First-principles data

## stannite GaZn2CuSe4
HSE results
calculated VBM–CBM gap: 1.86 eV

## AlSiSe [R-3m]
HSE results
calculated VBM–CBM gap: 1.79 eV

## In2Sr3P4 [Pnnm]
HSE results
calculated VBM–CBM gap: 1.33 eV

## Ba11(CN2)2N6 [P42nm]
GGA-PBEsol results
calculated VBM–CBM gap: 0.42 eV